We ran r2SCAN+rVV10 on an arsenic interstitial in tetragonal Ga2SiTe [I-42d, #122] (remark: with the framework broken) and found that its binding energy of a single interstitial As atom is -2.57 eV.
We ran r2SCAN on orthorhombic Y4AgS2(011) [Cmcm, #63] and found that its work function Φ is 2.69 eV.